{"compound": "GeCl(CO) + Cl⁻ channel of DEA to gaseous GeCl2(CO)", "method": "CCSD(T)//ωB97X-D3(BJ)", "remark": "not checked against measurements", "thermochemical reaction threshold ΔE(0 K) [eV]": 0.31}
{"compound": "the gas-phase dissociative ionization e⁻ + IrFCl3 → IrCl3⁺ + F + 2 e⁻", "method": "ωB97M-V//ωB97X-D3(BJ)", "remark": "not checked against measurements; a ground state's spin is unsure", "thermochemical reaction threshold ΔE(0 K) [eV]": 12.63}
{"compound": "gas-phase ion-pair formation e⁻ + RhMeF → RhF⁻ + CH3⁺ + e⁻", "method": "r²SCAN-D4//ωB97X-D3(BJ)", "remark": "not checked against measurements; a ground state's spin is unsure; an electronic state is unsure", "thermochemical reaction threshold ΔE(0 K) [eV]": 11.00}
{"compound": "gas-phase ion-pair formation e⁻ + HfMeCl → HfMe⁺ + Cl⁻ + e⁻", "method": "ωB97M-V//ωB97X-D3(BJ)", "remark": "not checked against measurements; spin-contaminated", "thermochemical reaction threshold ΔE(0 K) [eV]": 7.96}